Compound	Space group	Case	Theory	Result
Ba2RuTaO6	#123	-	GGA-PBEsol	DOS within ~0.2 eV of EF 0.306 states/eV per atom; spin polarisation in the vicinity of the Fermi level -27.23 %; largest on-site spin moment 0.712 μB
La2AuGe3Si3	Amm2	at 4 GPa	SCAN	DOS within ~0.2 eV of EF 0.222 states/eV per atom
Ru3RhCo2Al6	#8	-2.4% (001) biaxial strain	GGA-PBE	computed bandgap energy 0.0 eV
tantalum diantimonide	#12	-	GGA-PBEsol	DOS within ~0.4 eV of EF 0.204 states/eV per atom